When the CsCl-type zirconium cobalt(110) surface is calculated with r²SCAN, the r2SCAN molecular adsorption energy of CH₄ is -0.15 eV.
We ran r²SCAN on the InGa₂Sb₃(010) surface (Cc) and found that its r2SCAN molecular adsorption energy of CH₄ is -0.09 eV.
When the Ga₄Sb₃As(100) surface (P4̄3m) is calculated with r²SCAN, the r2SCAN molecular adsorption energy of CH₄ is -0.10 eV.
We ran r²SCAN on the Ta₃B₂(100) surface (P4/mbm) and found that its r2SCAN molecular adsorption energy of CH₄ is -0.30 eV.
We ran r²SCAN on the Cd₂Ge₂AsP₃(301̄) surface (C2) and found that its r2SCAN molecular adsorption energy of CH₄ is -0.11 eV.
We ran r²SCAN on the (031) surface of ScO (Pmmn) and found that its r2SCAN molecular adsorption energy of CH₄ is -0.13 eV.
When the Nb₄CoSi(211) surface (P4/mcc) is calculated with r²SCAN, the r2SCAN molecular adsorption energy of CH₄ is -0.37 eV.
We ran r²SCAN on the Sc₆Os₇Al₁₆(100) surface (Fm3̄m) and found that its r2SCAN molecular adsorption energy of CH₄ is -0.21 eV.
We ran r²SCAN on the Heusler Cu₂HfAl(110) surface (Fm3̄m) and found that its r2SCAN molecular adsorption energy of CH₄ is -0.28 eV.
We ran r²SCAN on the (101) surface of MgNiGe (Pnma) and found that its r2SCAN molecular adsorption energy of CH₄ is -0.09 eV.
We ran r²SCAN on the Y₂Ru(001) surface (Pnma) and found that its r2SCAN molecular adsorption energy of CH₄ is -0.15 eV.
We ran r²SCAN on the (101) surface of SrZn (Pnma) and found that its r2SCAN molecular adsorption energy of CH₄ is -0.11 eV.
When the Si₃C(101) surface (P4̄m2) is calculated with r²SCAN, the r2SCAN molecular adsorption energy of CH₄ is -0.06 eV.
We ran r²SCAN on the (001) surface of Li6Nb2O7 (P-1) and found that its r2SCAN molecular adsorption energy of CH₄ is -0.17 eV.
We ran r²SCAN on the SrSc₄O₆(130) surface (Cmcm) and found that its r2SCAN molecular adsorption energy of CH₄ is -0.17 eV.
When the In₂GeSe(110) surface (I4̄2d) is calculated with r²SCAN, the r2SCAN molecular adsorption energy of CH₄ is -0.10 eV.